DFT results

Cd3Zn2(PO4)2 (P21/c)
functional: r2SCAN+rVV10 with independent particles and HSE06's gap
ion-clamped dielectric constant within the independent-particle approximation (IPA): 4.63
polarization-dependent absorption edge shift: 0.10 eV
photovoltaic efficiency limit for an absorber thickness of 500 nm: 13.7 %
optical absorption coefficient α at 589 nm: 0.00 per μm

Hf5SbTe4 (Amm2)
functional: LDA
V/N: 22.3 Å³/atom

Mg6SbPN2 (P4/mmm), temperature: 300, carriers: holes, doping: 19
functional: AMSET in r2SCAN
AMSET-calculated hole mobility μh at 300 K: 106 cm² V⁻¹ s⁻¹
p-type Seebeck coefficient S (10¹⁹ cm⁻³, 300 K, AMSET): 167 uV/K
(S²σ)_max for hole doping (AMSET, T = 300 K): 7.3 μW/(cm K²)

antifluorite Na2O
functional: rev-vdW-DF2
E_f: -1.33 eV per atom
lab value: formation enthalpy -1.44 eV/atom (anti-fluorite, 298 K)